Simulation summary

PBEsol on HSE06 geometries run on zinc blende gallium monoarsenide (F-43m, #216), Ga-site vacancy paired with an As-on-Ga antisite defect, charge 0, spin 1/2, about C1 symmetry, nucleus: As with 3 Ga at 2.42 to 2.45 Å, 3.66 Å from the atom with the most spin (remark: probably depends on the cell's size; the isotropic part lacks core polarization; in a test radical the isotropic part was over 25% off the all-electron value) finished: isotropic ⁷⁵As hyperfine coupling a = 43.3 MHz, axial ⁷⁵As hyperfine coupling b (A∥ = a + 2b) = 11.4 MHz